{"formula": "Pb2Sn2STe3", "sg": "P4mm", "xc": "LAK", "remark": "doubtful", "extinction coefficient κ (λ = 589 nm)": 2.283}
{"formula": "Nb3Cu", "sg": "Pm-3n, No. 223", "xc": "r²SCAN", "DOS within ~0.2 eV of E_F [states/eV per atom]": 1.342, "G_VRH [GPa]": 68.31, "Hill Young's modulus E_H [GPa]": 181.6, "elastic constant C11 [GPa]": 311.6, "elastic constant C12 [GPa]": 109.9, "elastic constant C44 [GPa]": 52.39}
{"formula": "ordered PtSSe0.5Te0.5", "sg": "P2_1/m, No. 11", "xc": "GGA-PBEsol", "DOS within ~0.4 eV of E_F [states/eV per atom]": 0.285}
{"formula": "EuNiGe3", "sg": "I4mm, No. 107", "case": "lattice fixed to that of EuPtGe3", "xc": "GGA-PBEsol", "nearest-neighbor distance averaged over all atoms [Å]": 2.557, "average nearest-neighbor distance at the 5-coordinate Ni site [Å]": 2.404}
{"formula": "InC4S2F2", "sg": "P-1", "xc": "rev-vdW-DF2", "ΔH_f [eV/atom]": -0.3}
{"formula": "arsenic trichloride", "sg": "R-3, No. 148", "xc": "PET-MAD-S 1.6+D3(BJ) (machine-learned potential)", "mean atomic volume [Å³ per atom]": 30}
{"formula": "RhNiCu2Al4", "sg": "Imma, No. 74", "xc": "GGA-PBEsol", "ΔH_f [eV/atom]": -0.6}
{"formula": "MgMnCl4", "sg": "P2/m, No. 10", "xc": "rev-vdW-DF2", "G_VRH [GPa]": 12.97, "Hill Young's modulus E_H [GPa]": 33.01, "max. atomic spin moment m_s [μB]": 4.424, "polycrystalline Poisson's ratio ν (Hill average)": 0.272}
{"formula": "TiNiAl4", "sg": "I2_12_12_1, No. 24", "xc": "HSE", "remark": "doubtful: it includes the strain energy of another functional's geometry", "ΔH_f [eV/atom]": -0.3}
{"formula": "SrPdCu4", "sg": "P-6m2", "xc": "GGA-PBEsol", "ΔH_f [eV/atom]": -0.2}
{"formula": "CuBC4N4", "sg": "P-43m", "xc": "PBEsol+DMFT", "largest paramagnetic-state d-shell local moment at long times [μB]": 0.000, "largest unscreened (instantaneous) d-shell local moment [μB]": 0.322}
{"formula": "Ni2PtMn", "sg": "Pmmm, No. 47", "xc": "r²SCAN", "remark": "doubtful", "DOS within ~0.4 eV of E_F [states/eV per atom]": 1.043, "max. atomic spin moment m_s [μB]": 3.806}
{"formula": "CaMg2Ir", "sg": "Cmcm", "case": "-0.5% biaxial strain in the (001) plane", "xc": "GGA-PBEsol", "DOS within ~0.2 eV of E_F [states/eV per atom]": 0.404, "strain-induced change in total energy [meV atom⁻¹]": 0.348, "mean in-plane stress (negative in compression) [GPa]": -0.487}
{"formula": "Al2B6N5P3", "sg": "P3m1, No. 156", "case": "-2% [1-100] uniaxial strain", "xc": "r²SCAN0", "calculated smallest direct gap [eV]": 2.530, "median optical transition energy [eV]": 9.387}
{"formula": "Hf3NbSe7Te", "sg": "P3m1, No. 156", "xc": "rev-vdW-DF2", "theoretical density [g/cm3]": 7.351, "nearest-neighbor distance averaged over all atoms [Å]": 2.674, "a-axis length [Å]": 3.694, "unit cell dimension c [Å]": 25.02, "average nearest-neighbor distance at the 6-coordinate Nb site [Å]": 2.731}
{"formula": "MgMnIrPt", "sg": "F-43m", "xc": "HSE", "remark": "not the ground state", "calculated band gap E_g [eV]": 0.0}
{"formula": "LuScNi2Ga4", "sg": "Amm2, No. 38", "xc": "AM05", "DOS within ~0.2 eV of E_F [states/eV per atom]": 0.378}
{"formula": "La2TaN3O", "sg": "Immm, No. 71", "xc": "MACE-MPA-0 (machine-learned potential)", "G_VRH [GPa]": 83.49, "Hill Young's modulus E_H [GPa]": 216.3, "polycrystalline Poisson's ratio ν (Hill average)": 0.295, "polycrystalline P-wave velocity [km/s]": 5.921, "aggregate shear-wave velocity V_S [km/s]": 3.191, "Debye temperature from elastic constants [K]": 430.5}
{"formula": "W3Ru2Ni", "sg": "P4/mmm", "xc": "HSE03", "elastic constant C33 [GPa]": 413.2, "elastic constant C44 [GPa]": 165.8, "polycrystalline Poisson's ratio ν (Hill average)": 0.315, "polycrystalline P-wave velocity [km/s]": 5.508, "aggregate shear-wave velocity V_S [km/s]": 2.864, "Debye temperature from elastic constants [K]": 395.0}
{"formula": "LaCuCdAs2", "sg": "P3m1, No. 156", "xc": "r²SCAN0", "calculated smallest direct gap [eV]": 2.231}
{"formula": "InGaCl6", "sg": "C2", "xc": "TM", "onset energy of strong light absorption (abs. coeff. 10/μm) [eV]": 4.504, "power reflection coefficient at 589 nm [%]": 10.59, "real refractive index (589 nm)": 1.964, "extinction coefficient κ (λ = 589 nm)": 0.000, "real refractive index (193 nm)": 2.276, "extinction coefficient κ (λ = 193 nm)": 0.500}
{"formula": "Ta2NbPO10", "sg": "Cm, No. 8", "xc": "PET-OMat-S (machine-learned potential)", "compression modulus [GPa]": 129}
{"formula": "Au2CuSn", "sg": "Fm-3m, No. 225", "case": "external pressure of 2 GPa", "xc": "LDA", "DOS within ~0.2 eV of E_F [states/eV per atom]": 0.270, "Fermi velocity averaged over the Fermi surface [10⁵ m/s]": 8.962}
{"formula": "Ni4AuSn", "sg": "C2/m", "xc": "LDA (VWN)", "remark": "doubtful: the average over energy may be far from the value at the Fermi level itself, and can even change the other way", "DOS within ~0.2 eV of E_F [states/eV per atom]": 0.907}
{"formula": "In3Ga4BSb8", "sg": "P3m1, No. 156", "case": "+2.4% [11-20] uniaxial strain", "xc": "r²SCAN", "avg. transverse strain ε_T [%]": -0.580}
{"formula": "PtZn", "sg": "Pmmn, No. 59", "xc": "r²SCAN", "aggregate shear-wave velocity V_S [km/s]": 1.815, "Debye temperature from elastic constants [K]": 249.7}
{"formula": "Pd3AuIn5Sn3", "sg": "Cm, No. 8", "xc": "GGA-PBEsol", "calculated band gap E_g [eV]": 0.0}
{"formula": "Cu3AgTiTe4", "sg": "I222, No. 23", "case": "biaxially strained by -0.8% in the (001) plane", "xc": "ωB97X", "calculated band gap E_g [eV]": 5.4}
{"formula": "CuSnBi", "sg": "R-3m", "case": "at 1.5 GPa", "xc": "r²SCAN", "volumetric strain [%]": -2.467}
{"formula": "Ag8In3", "sg": "C2/m", "xc": "GGA-PBEsol", "mean atomic volume [Å³ per atom]": 18}
{"formula": "AgZrP2", "sg": "P4/nmm", "xc": "MACE-MPA-0 (machine-learned potential)", "remark": "without LO-TO splitting", "highest phonon wavenumber at q = 0 (without LO–TO splitting) [1/cm]": 278}
{"formula": "W2Ru5Pt", "sg": "Amm2, No. 38", "xc": "HSE", "ΔH_f [eV/atom]": -0.2}